{"formula": "monolayer SiTe (SnS type)", "case": "relaxed from a polar start", "xc": "DFT (LDA)", "remark": "not checked against measurements; another form is lower than the polar one", "armchair lattice parameter aac [Å]": 4.131, "unit-cell length along the zig-zag direction [Å]": 4.047, "thickness d (outermost atomic plane to outermost atomic plane) [Å]": 2.90, "polar shift of the metal sublattice along the armchair direction [Å]": 0.220}
{"formula": "gas-phase dissociative ionization e⁻ + SbH2(NEt2) → SbH2 + NEt2⁺ (rearranged) + 2 e⁻", "xc": "B2GP-PLYP-D3(BJ)//ωB97X-D3(BJ)", "remark": "not checked against measurements", "minimum energy thermochemically required for the reaction at 0 K [eV]": 7.08}